{"compound": "Br4 Pb1 Rb2", "space_group": "C2/m", "method": "r²SCAN", "mean distance from the Br site to its first shell of neighbours [Å]": 3.042}
{"compound": "Br6 Ge2 Pb1", "space_group": "C2/m", "method": "r²SCAN", "mean distance from the Br site to its first shell of neighbours [Å]": 2.549}
{"compound": "Br8 Pd4 Se1 Te3", "space_group": "Cm", "method": "r2SCAN+D3(BJ)", "mean distance from the Br site to its first shell of neighbours [Å]": 2.786}
{"compound": "Br1 Cl1", "space_group": "P2₁/c", "method": "r2SCAN+D3(BJ)", "mean distance from the Br site to its first shell of neighbours [Å]": 2.170}